CH2CHCH2-precovered Ir(111) (2.9 CH2CHCH2 per nm²) with adsorbed CH3CH2I, slab area 1.03 × 10⁻¹⁴ cm² per cell | rev-vdW-DF2 | closest I(ads)–Ir(surf) contact: 2.68 Å | C–H bond length in the adsorbate: 1.10 Å | carbon–carbon bond length in the adsorbate: 1.51 Å | C–I bond length in the adsorbate: 2.21 Å